DFT results

At the PET-MAD-S 1.6 (machine-learned potential) level, HgPb3S4 [R-3m] (remark: without LO-TO splitting) shows a highest zone-center phonon frequency of 239 cm-1.

At the DFT (PBEsol) level, TiHfPb2O6 [P4mm] shows a density of 9.151 g/cm³, a mean distance to the nearest neighbour of 2.039 Å, a lattice constant a of 5.628 Å and a mean distance from the Hf site to its 6 nearest neighbours of 2.085 Å.

At the AM05 level, hexagonal close-packed K shows a resistivity times mean free path, ρλ (in the basal plane) of 19.98 10⁻¹⁶ Ω m², a resistivity times mean free path, ρλ (along c) of 19.96 10⁻¹⁶ Ω m² and an energy relative to the bcc structure of 26.52 meV/atom.

At the DFT (PBEsol) level, CoNi4Si10 [R-3m] (at 3 GPa) shows a density of states within about 0.4 eV of the Fermi level of 0.221 states/eV per atom.

At the rev-vdW-DF2 level, B3N2As [Cm] shows a bulk modulus of 139 GPa.

At the DFT-LDA level, ZrHfN2 [P-3m1] (-0.75% uniaxial strain along [11-20]) shows a volume of 11.3 Å³/atom.

At the TPSS level, Cr2VN3 [R32] shows a density of states within about 0.2 eV of the Fermi level of 0.714 states/eV per atom.

At the PET-MAD-S 1.6 (machine-learned potential) level, AuInSb2 [P3m1] (remark: without LO-TO splitting) shows a highest zone-center phonon frequency of 169 cm-1.

At the SevenNet-0 (machine-learned potential) level, PtPdNi2Si4 [Pm] (+1% biaxial strain in the (010) plane) shows a volume of 13.8 Å³/atom.

According to DFT (PBE), NiCoFe2 [P2/m] has a lattice constant a of 2.452 Å, a lattice constant b of 3.985 Å, a lattice constant c of 4.743 Å, a density of 8.343 g/cm³, a mean distance to the nearest neighbour of 2.438 Å and a β of the conventional cell of 99.97 °.

According to SevenNet-l3i5 (machine-learned potential), MoZrSi4 [P2] (remark: without LO-TO splitting) has a highest zone-center phonon frequency of 391 cm-1.

According to GLLB-SC, Mg2STe [P4/mmm] (at 8 GPa) has a mean electron effective mass of 0.31 m_e.

According to HSE06 hybrid DFT, W2Se3Te [P3m1] has a calculated band gap of 1.22 eV.

According to GFN1-xTB (tight binding), SnGeBi4Te8 [C2/m] has a volume of 28.3 Å³/atom.

According to DFT (PBEsol), Zn3SSe2 [Imm2] (remark: doubtful: it includes the strain energy of another functional's geometry) has a formation energy of -0.70 eV/atom.

According to DFT (PBEsol), NaSnTeSe [R3m] (at 8 GPa) has a volume of 23.4 Å³/atom.

At the r2SCAN+rVV10 level, Ti2SrBaO6 [Amm2] shows a mean electron effective mass of 0.68 m_e.

According to DFT (PBEsol), a sheet of SnPtSe4 (+2% biaxial strain in its plane) (remark: without LO-TO splitting) has a highest zone-center phonon frequency of 231 cm-1.

At the DFT (PBE) level, Co4NbTa [F-43m] (-1.6% uniaxial strain along [001]) shows a calculated band gap of 0.00 eV.

According to GLLB-SC, ZrHfN2F2 [P-4m2] has a mean electron effective mass of 2.10 m_e.

According to r2SCAN+rVV10, Sn4Cu3O12 [Im-3] has a net magnetic moment of 0.05 μB/atom.

At the DFT (PBE) level, EuPbS2 [R-3m] (-3% biaxial strain in the (0001) plane) shows a lattice constant a of 4.087 Å, a lattice constant c of 21.26 Å, a density of 6.857 g/cm³, a mean distance to the nearest neighbour of 2.926 Å, a shortest distance from Eu to its first shell of neighbours of 2.900 Å and a longest distance from Eu to its first shell of neighbours of 2.900 Å.

At the MACE-MPA-0 (machine-learned potential) level, GePbC [P3m1] shows a bulk modulus of 57 GPa.

According to rev-vdW-DF2, H [Cmmm] (+2.25% shear strain between [010] and [100]) has a mean electron effective mass of 0.84 m_e.